{"formula": "Mg4Au5Al", "sg": "P4/mmm", "case": "(110) surface, 9.2 Å film", "xc": "r2SCAN meta-GGA", "electron work function [eV]": 4.25}
{"formula": "CrRh2Co(100)", "sg": "I4/mmm", "case": "5.6 Å thick layer", "xc": "r2SCAN meta-GGA", "net spin moment [μ_B/atom]": 1.38}
{"formula": "Pb2TaRuO6(11-20)", "sg": "R-3", "case": "8.5 Å thick layer", "xc": "r2SCAN meta-GGA", "average nearest-neighbour interatomic distance [Å]": 2.000, "z_max − z_min of the slab's atomic positions [Å]": 9.356, "minimum nearest-neighbour distance [Å]": 1.684}
{"formula": "K3Ta2BiO9", "sg": "P-3m1", "xc": "mBEEF", "computed largest spacing between adjacent energy levels near the Fermi level [eV]": 1.583, "computed HOMO-LUMO gap [eV]": 1.583}
{"formula": "MgCd2Hg2Te5(010)", "sg": "Imm2", "case": "9.2 Å thick layer", "xc": "DFT (PBEsol)", "conduction band minimum below the vacuum level [eV]": 4.07}
{"formula": "CaYAgCu", "sg": "F-43m", "case": "lead-on-silver substitution (PbAg), substituted fraction x = 1/8", "xc": "DFT (PBEsol)", "remark": "doubtful", "substitutional energy [eV]": -0.66}
{"formula": "Pt3Se4", "sg": "R-3m", "case": "chlorine-on-selenium substitution (ClSe) (site 2 of 2), substituted fraction x = 1/16", "xc": "HSE06 hybrid DFT", "remark": "doubtful: it includes the strain energy of another functional's geometry", "substitutional energy [eV]": 0.24}
{"formula": "Ge4Bi3SbS4Te6", "sg": "Cm", "xc": "rev-vdW-DF2", "formation energy [eV/atom]": -0.18}
{"formula": "Nb5Mo4Co(110)", "sg": "P4/mmm", "case": "6.8 Å thick layer", "xc": "DFT (PBEsol)", "electron work function [eV]": 4.67}
{"formula": "TaW2MoP4", "sg": "P3m1", "case": "B substituting for P (next to 3 Mo and 3 W), 1 in 16", "xc": "r2SCAN meta-GGA", "density of electronic states g(E) within roughly 0.4 eV on either side of the Fermi level [states/eV per atom]": 0.387}
{"formula": "LaCuGa(10-10)", "sg": "P-62m", "case": "18.2 Å thick layer", "xc": "BEEF-vdW", "remark": "doubtful: it includes the strain energy of another functional's geometry", "E_surf [J m-2]": 0.99}
{"formula": "CaGa4O7", "sg": "C2/c", "case": "tantalum-on-calcium substitution (TaCa), substituted fraction x = 1/4", "xc": "HSE06 hybrid DFT", "remark": "doubtful: the moment doesn't fit the electron count, so bands are partly filled on this k-mesh", "computed largest spacing between adjacent energy levels near the Fermi level [eV]": 3.977, "computed HOMO-LUMO gap [eV]": 0.000, "total spin magnetic moment of the cell [μB]": 2.25, "highest spin moment of any atom [μB]": 1.481}